With LDA, we obtain for InAlSeS (space group Pnma) (remark: doubtful: it includes the strain energy of another functional's geometry) a mixing energy relative to InAlS2 and InAlSe2 in the Pnma structure of -17.96 meV per atom.